Formula, Symmetry, System, Functional, Remark, Result
Cr_1 on monolayer WS₂, -, -, HSE06//r2SCAN+rVV10, the same calculation in r2SCAN+rVV10 missed its lab check on barriers, hopping diffusion barrier in the easiest direction 0.080 eV
amorphous 1:4:1 indium-gallium-zinc oxide, -, "O atom (bonded to 3 Ga; 3.79 Å from the defect) at interstitial H (charge +1; as a hydroxyl; nearest metals Ga at 2.4 Å, Ga at 2.4 Å, Ga at 2.7 Å, In at 3.1 Å and Ga at 3.1 Å)", LAK on r2SCAN geometries, such values missed their lab check; a learned potential made the glass, quadrupole coupling C_Q of ¹⁷O 3.45 MHz
gaseous CoH(chd), -, "name: (1,3-cyclohexadiene)hydridocobalt", CCSD(T)//ωB97X-D3(BJ), not checked against measurements; spin-contaminated; a ground state's spin is unsure, adiabatic electron affinity 0.63 eV
(101) surface of α-cristobalite SiO₂ with 4.9 Q³ silanols/nm², -, "band of the O-H stretch of OH bonded to Ta (one mode per cell) at the reacting site after the step Ta-O-H* + HfCl4 → Ta-O-HfCl3* + HCl (earlier: TaCl5 binds at O-H and loses Cl as HCl, then H2O replaces the grafted group's Cl with OH, releasing HCl (four times)), slab model with a cell area of 1.6 nm²", DFT (PBEsol), "not checked against measurements; the product may have lower forms; rough, from few k-points", "infrared intensity (per cell, summed over both in-plane directions) 270 km/mol"
As1 Ga1, -, "(Hᵢ–O_{As}) defect complex, charge +1, spin 1/2, about Cs symmetry, nucleus: O with 1 H at 0.99 Å and 2 Ga at 2.02 to 2.03 Å, part of the defect, 3.24 Å from the atom with the most spin", hybrid DFT (HSE06), this charge is never the stable one, net p spin on the atom (in its PAW sphere) 0.043 electrons
monoclinic HfO2, P21/c, "S on O's site next to Sn on Hf's site, charge +1, spin 1/2, on the O site with 3 Hf at a mean 2.08 Å, about C1 symmetry", PBEsol on HSE06 geometries, this charge is never the stable one, net spin on all the Hf atoms 0.03 electrons; net spin on all the O atoms 0.53 electrons; net spin on all the S atoms 0.44 electrons; net spin on all the Sn atoms 0.00 electrons
C in an interstitial site of the Σ3 (111)[11̄0] symmetrical tilt boundary in CsCl-structured NiAl, -, 1 solute atom per 0.57 nm², RPBE, not checked against measurements; the fracture surfaces are metastable, Rice-Wang change in the work of separation per solute atom (negative if embrittling) (solute at its most stable site on either fracture surface) -0.41 eV
amorphous Ga-Zn-O with Ga:Zn = 1:1, -, "O atom (bonded to 1 Ga and 3 Zn; 3.89 Å from the defect) at an O vacancy (charge +2; the missing O was bonded to 2 Ga and 1 Zn; nearest metals Ga at 2.0 Å, Ga at 2.1 Å, Zn at 2.5 Å, Ga at 3.3 Å and Ga at 3.4 Å)", HSE06 on r2SCAN geometries, "such values missed their lab check; a learned potential made the glass; the sign means little, as η is near 1", quadrupole coupling C_Q of ¹⁷O -2.95 MHz